Calculated properties

ZrTi₃Ge₃Si₅ (P2)
functional: SOGGA
N(E) within ~0.4 eV of EF: 0.379 states/eV per atom

Pt₂Cu₃ (P4₂/m), neutral V_Cu (next to 6 Cu and 6 Pt), 40-atom cell
functional: r²SCAN+SOC
N(E) within ~0.4 eV of EF: 0.613 states/eV per atom

TaGe (P213)
functional: rev-vdW-DF2
N(E) within ~0.4 eV of EF: 0.383 states/eV per atom

Ti3Ta3V2C4 (P3m1), Hf substituting for Ta (site 2 of 3), 1 in 12
functional: r2SCAN
N(E) within ~0.4 eV of EF: 0.554 states/eV per atom
DOS spin polarization near EF: 21.90 %
largest atomic spin magnetic moment: 1.973 μ_B

SnPtGe (F-43m), As substituting for Ge, 1 in 8
functional: r2SCAN
N(E) within ~0.4 eV of EF: 0.404 states/eV per atom

tricobalt nitride (Co₃N) (P6₃22), As_N, 25% As
functional: optB86b-vdW
N(E) within ~0.4 eV of EF: 1.294 states/eV per atom
DOS spin polarization near EF: -42.82 %
total magnetic moment per cell: 10.22 μ_B
largest atomic spin magnetic moment: 1.238 μ_B

WRu₄Al₃ (I4/mmm), neutral Al_W, 32-atom cell
functional: r²SCAN+D3(BJ)
N(E) within ~0.4 eV of EF: 0.448 states/eV per atom

Y3Ga (Cmmm)
functional: AM05
N(E) within ~0.4 eV of EF: 1.190 states/eV per atom

AuAl (Pnma), Fe_Au, 12.5% Fe
functional: r2SCAN
N(E) within ~0.4 eV of EF: 0.270 states/eV per atom
DOS spin polarization near EF: -15.16 %
largest atomic spin magnetic moment: 2.178 μ_B

Ba₃Mg₄Zn₄ (I-42m), Sr_Ba, 1 in 9
functional: PBEsol
N(E) within ~0.4 eV of EF: 0.804 states/eV per atom

La₃CSb (P6₃/mmc), Pb_Sb, 1 in 6
functional: HSE06
N(E) within ~0.4 eV of EF: 0.702 states/eV per atom

TiAu4 (C2/m), Ge substituting for Au, 1 in 24
functional: r2SCAN
N(E) within ~0.4 eV of EF: 0.602 states/eV per atom